Calculated properties

Within HSE06, SrTi₂O₅ (Pmmn, #59) is found to have a calculated least direct gap of 4.87 eV. Sr3Sc2Si3O12 (Ia-3d) was studied in r2SCAN, where its calculated least direct gap equals 4.29 eV. Cs2CaMgBi2 (Ibam) was studied in HSE06, where its calculated least direct gap equals 1.51 eV. Within HSE06, Cs₂AgBiCl₆ double perovskite (Fm-3m, #225) is found to have a calculated least direct gap of 3.85 eV.